STi<sub>2</sub> (P6<sub>3</sub>/mmc), on the lattice of Hf2S by DFT-r2SCAN => density of states within about 0.2 eV of the Fermi energy 0.920 states/eV per atom
GaP<sub>3</sub>Sb<sub>2</sub> (Immm) by DFT-r2SCAN => density of states within about 0.2 eV of the Fermi energy 0.388 states/eV per atom